DFT results

PBEsol run on RhLa2As2 in P63/mmc (remark: without LO-TO splitting) finished: top zone-centre optical mode = 229 1/cm
PBEsol run on AgScF4 in P21/c (remark: without LO-TO splitting) finished: top zone-centre optical mode = 557 1/cm
PET-OMat-S (machine-learned potential) run on Ni4Ir in I4/m (remark: without LO-TO splitting) finished: top zone-centre optical mode = 254 1/cm
SevenNet-l3i5 (machine-learned potential) run on Zr3Hf2N4 in P-3m1 (remark: without LO-TO splitting) finished: top zone-centre optical mode = 528 1/cm
PBEsol run on Ca2MgWN4 in Pmn21 (remark: without LO-TO splitting) finished: top zone-centre optical mode = 898 1/cm
PET-OMat-S+D3(BJ) (machine-learned potential) run on Rb2Se5 in C2/m (remark: without LO-TO splitting) finished: top zone-centre optical mode = 238 1/cm
PBEsol run on Ga5P3Sb2 in Imm2 (remark: without LO-TO splitting) finished: top zone-centre optical mode = 368 1/cm
MACE-MPA-0 (machine-learned potential) run on AlNiCoRu in I-4m2 (remark: without LO-TO splitting) finished: top zone-centre optical mode = 284 1/cm
SevenNet-l3i5 (machine-learned potential) run on Ag4Al7 in C2/m (remark: without LO-TO splitting) finished: top zone-centre optical mode = 272 1/cm
rVV10 run on SnMgAt4 in C2/m (remark: without LO-TO splitting) finished: top zone-centre optical mode = 185 1/cm
MACE-MPA-0 (machine-learned potential) run on potassium manganese trichloride (KMnCl3) in P21/m (remark: not the ground state; without LO-TO splitting) finished: top zone-centre optical mode = 320 1/cm
PBEsol run on AgMg2Sr in Cmcm (remark: without LO-TO splitting) finished: top zone-centre optical mode = 216 1/cm